DFT results

With r2SCAN+rVV10//rev-vdW-DF2, we obtain for CH3C* → CH2C* + H* on the Al-terminated NiAl(100) surface (remark: the same calculation in rev-vdW-DF2 missed its lab check) a barrier height from the adsorbed reactant to the transition state of 1.39 eV.